{"compound": "a-Si3N4 (4.3 NH2/nm², 4.3 NH/nm²) vs. a-SiO2 (4.1 OH/nm²)", "system": "initial uptake of tetraisopropoxohafnium with no inhibitor, partial pressure of the precursor: 10 Pa", "method": "transition-state theory on optB88-vdW//r2SCAN+rVV10 (no better than guessing on published processes)", "remark": "r2SCAN+rVV10 missed its lab check on sticking probabilities; first steps on ideal surfaces, not a film's selectivity; one patch of a glass that a learned potential made; the slab has a lower form; this approach missed its lab check on selectivity", "log10(R_Si3N4/R_SiO2) for uptake at 150 °C": 0.0, "log10(R_Si3N4/R_SiO2) for uptake at 250 °C": 0.0, "log10(R_Si3N4/R_SiO2) for uptake at 350 °C": -0.2}